First-principles data

crystal, case, theory, remark, harmonic wavenumber [cm-1]
low-cristobalite SiO2(101) (single-silanol coverage: 4.9 nm⁻²), "loss peak (mostly the O-H stretch of OH bonded to Hf; the lower in wavenumber of 2 such) in the infrared difference spectrum (after less before, reacting groups only, field normal to the surface, 20 cm-1 line width) of the step Hf-O-H* + InMe3 → Hf-O-InMe2* + CH4 (earlier: HfCl4 binds at O-H and loses Cl as HCl, then H2O replaces the grafted group's Cl with OH, releasing HCl (three times)), computational cell 1.6 nm² in area", r²SCAN+rVV10, such values missed their lab check in r2SCAN+rVV10; the product may have lower forms, 3807